First-principles data

Compound, Case, Theory, Remark, Result
clean Pt(111) surface, "Cl atom (in Cl3Hf; bonded to Hf, and to Pt of the surface) of the adsorbed product of the step HfCl4 → HfCl3* + Cl*, coverage = 0.94/nm2", r²SCAN on r²SCAN+rVV10 geometries, the program warned about the relaxation's electronic state; the product may have lower forms, "atoms-in-molecules (AIM) charge on Cl in the ground state -0.54 e; Q_Bader of Cl (final state, incl. core-hole charge) 0.01 e; increase in the adsorbate's Bader electron population with the core hole (an overestimate of the charge transfer) 0.55"
F–Si(100)(2×1) with one Si–F bond per dimer atom, "Cl atom (bonded to Si of the surface) of reacted HfCl4 (split into Cl3FHf (with F from the slab, on F) and Cl (on Si)), coverage = 0.85/nm2", r²SCAN on r²SCAN+rVV10 geometries, other products may be lower, "atoms-in-molecules (AIM) charge on Cl in the ground state -0.72 e; Q_Bader of Cl (final state, incl. core-hole charge) -0.01 e; increase in the adsorbate's Bader electron population with the core hole (an overestimate of the charge transfer) 0.24"
Mo(110)-(2×1) with 0.5 ML of O in threefold hollow sites, "Cl atom (in BCl2; bonded to B) of reacted BCl3 (split into BCl2 (on Mo and O) and Cl (on Mo)), coverage = 0.89/nm2", r²SCAN on r²SCAN+rVV10 geometries, other products may be lower, "atoms-in-molecules (AIM) charge on Cl in the ground state -0.69 e; Q_Bader of Cl (final state, incl. core-hole charge) -0.01 e; increase in the adsorbate's Bader electron population with the core hole (an overestimate of the charge transfer) 0.50"
hydroxylated α-Al₂O₃(0001) surface with 15.3 bridging OH groups per nm², "Cl atom (bonded to Hf; accepting an H bond from O; one of 4 alike) of intact adsorbed HfCl4, coverage = 0.73/nm2", r²SCAN on r²SCAN+rVV10 geometries, -, "atoms-in-molecules (AIM) charge on Cl in the ground state -0.66 e; Q_Bader of Cl (final state, incl. core-hole charge) 0.06 e; increase in the adsorbate's Bader electron population with the core hole (an overestimate of the charge transfer) 0.16; spread of initial-state Cl 2p3/2 binding-energy shifts over like sites (maximum minus minimum) 0.16 eV"
"Ir(111), with a quarter layer of O in fcc hollows (2×2)", "Cl atom (bonded to Si, and to Ir of the surface) of intact adsorbed SiMe3Cl, coverage 0.98 per nm²", r²SCAN on r²SCAN+rVV10 geometries, "at best metastable, as a reacted form is lower", "atoms-in-molecules (AIM) charge on Cl in the ground state -0.66 e; Q_Bader of Cl (final state, incl. core-hole charge) -0.07 e; increase in the adsorbate's Bader electron population with the core hole (an overestimate of the charge transfer) 0.36"
am-SiO₂ with a surface OH concentration of 4.1 per nm², "Cl atom (bonded to Al; accepting an H bond from O) of intact adsorbed AlMe2Cl, coverage = 0.69/nm2", r²SCAN on r²SCAN+rVV10 geometries, "one small patch, and a learned potential made the glass; the surface is metastable, as it has a lower form", "atoms-in-molecules (AIM) charge on Cl in the ground state -0.82 e; Q_Bader of Cl (final state, incl. core-hole charge) 0.00 e; increase in the adsorbate's Bader electron population with the core hole (an overestimate of the charge transfer) 0.09"
bare RuAl(110), "Cl atom (bonded to Al and 2 Ru of the surface; one of 2 alike) of reacted PCl3 (split into P (on Al and Ru) and 3 × Cl (on Al and Ru)), coverage 1.00 per nm²", r²SCAN on r²SCAN+rVV10 geometries, other products may be lower, "atoms-in-molecules (AIM) charge on Cl in the ground state -0.63 e; Q_Bader of Cl (final state, incl. core-hole charge) -0.11 e; increase in the adsorbate's Bader electron population with the core hole (an overestimate of the charge transfer) 0.58; spread of initial-state Cl 2p3/2 binding-energy shifts over like sites (maximum minus minimum) 0.15 eV"
(0001)-oriented β-Si₃N₄ with surface concentrations of 6.0 × 10¹⁴ NH₂/cm² and 6.0 × 10¹⁴ NH/cm², "Cl atom (bonded to Si; one of 2 alike) of intact adsorbed SiCl2, coverage = 0.67/nm2", r²SCAN on r²SCAN+rVV10 geometries, "at best metastable, as a reacted form is lower", "atoms-in-molecules (AIM) charge on Cl in the ground state -0.79 e; Q_Bader of Cl (final state, incl. core-hole charge) -0.01 e; increase in the adsorbate's Bader electron population with the core hole (an overestimate of the charge transfer) 0.13; spread of initial-state Cl 2p3/2 binding-energy shifts over like sites (maximum minus minimum) 0.11 eV"
(001)-oriented monoclinic HfO₂ after surface hydroxylation (7.6 × 10¹⁴ OH/cm² in bridging sites), "Cl atom (in Cl3Hf; bonded to Hf, and to Hf of the surface; accepting an H bond from O) of the adsorbed product of the step O-H* + HfCl4 → O-HfCl3* + HCl, coverage = 0.95/nm2", r²SCAN on r²SCAN+rVV10 geometries, the product may have lower forms, "atoms-in-molecules (AIM) charge on Cl in the ground state -0.66 e; Q_Bader of Cl (final state, incl. core-hole charge) 0.05 e; increase in the adsorbate's Bader electron population with the core hole (an overestimate of the charge transfer) 0.20"
bare Rh(111), "Cl atom (bonded to Al) of intact adsorbed AlMeCl2, coverage 1.01 per nm²", r²SCAN on r²SCAN+rVV10 geometries, -, "atoms-in-molecules (AIM) charge on Cl in the ground state -0.80 e; Q_Bader of Cl (final state, incl. core-hole charge) -0.04 e; increase in the adsorbate's Bader electron population with the core hole (an overestimate of the charge transfer) 0.52"
gaseous thionyl chloride (SOCl2), "Cl atom (bonded to S; one of 2 alike), isolated molecular species", r²SCAN on r²SCAN+rVV10 geometries, -, "atoms-in-molecules (AIM) charge on Cl in the ground state -0.27 e; Q_Bader of Cl (final state, incl. core-hole charge) 0.26 e"
clean C54-TiSi₂(001), "Cl atom (bonded to 2 Ti of the surface) of adsorbed atomic Cl, coverage = 0.64/nm2", r²SCAN on r²SCAN+rVV10 geometries, "the thin slab distorts; the surface is metastable, as it has a lower form; includes a rearrangement of the slab; a bond of the surface opens", "atoms-in-molecules (AIM) charge on Cl in the ground state -0.70 e; Q_Bader of Cl (final state, incl. core-hole charge) -0.07 e; increase in the adsorbate's Bader electron population with the core hole (an overestimate of the charge transfer) 0.37"
clean Cu(111) surface, "Cl atom (bonded to Si; one of 2 alike) of intact adsorbed SiCl2, coverage = 1.14/nm2", r²SCAN on r²SCAN+rVV10 geometries, "at best metastable, as a reacted form is lower", "atoms-in-molecules (AIM) charge on Cl in the ground state -0.74 e; Q_Bader of Cl (final state, incl. core-hole charge) -0.08 e; increase in the adsorbate's Bader electron population with the core hole (an overestimate of the charge transfer) 0.76"
clean Ru(0001) surface, "Cl atom (bonded to 3 Ru of the surface) of the adsorbed product of the step TiCl4 → TiCl3* + Cl*, coverage = 0.99/nm2", r²SCAN on r²SCAN+rVV10 geometries, the product may have lower forms, "atoms-in-molecules (AIM) charge on Cl in the ground state -0.47 e; Q_Bader of Cl (final state, incl. core-hole charge) -0.03 e; increase in the adsorbate's Bader electron population with the core hole (an overestimate of the charge transfer) 0.63"
clean AlN(10-10), "Cl atom (bonded to Al of the surface) of reacted SiH2Cl2 (split into ClH2Si (on Al and N) and Cl (on Al)), coverage = 1.08/nm2", r²SCAN on r²SCAN+rVV10 geometries, other products may be lower, "atoms-in-molecules (AIM) charge on Cl in the ground state -0.80 e; Q_Bader of Cl (final state, incl. core-hole charge) -0.02 e; increase in the adsorbate's Bader electron population with the core hole (an overestimate of the charge transfer) 0.17"
"bare NiSi(010), in the setting Pnma, whose b is the shortest axis", "Cl atom (bonded to B, and to Ni of the surface) of intact adsorbed BCl3, coverage 0.89 per nm²", r²SCAN on r²SCAN+rVV10 geometries, "the thin slab distorts; the surface is metastable, as it has a lower form; at best metastable, as a reacted form is lower", "atoms-in-molecules (AIM) charge on Cl in the ground state -0.66 e; Q_Bader of Cl (final state, incl. core-hole charge) -0.06 e; increase in the adsorbate's Bader electron population with the core hole (an overestimate of the charge transfer) 0.51"